First-principles data

OH-terminated amorphous SiO<sub>2</sub> (4.1 OH nm⁻²), reaction (O)2Ta(NMe2)3* + H2O → (O)2Ta(NMe2)2(OH)* + HNMe2 (co-reactant's ligand exchange; following O-H* + Ta(NMe2)5 → O-Ta(NMe2)4* + HNMe2 and then O-H* + O-Ta(NMe2)4* → (O)2Ta(NMe2)3* + HNMe2; the grafted Ta is bonded to two O of the surface), cell area 1.45 nm²
functional: rev-vdW-DF2//r2SCAN+rVV10
remark: not checked against measurements; one patch of a glass that a learned potential made
adsorption energy before reaction (negative if bound): -0.76 eV
reaction energy (from the separated reactants to the separated products): -0.31 eV
reaction energy (from the separated reactants to the adsorbed products, before desorption): -1.28 eV
desorption energy of the gaseous product: 0.97 eV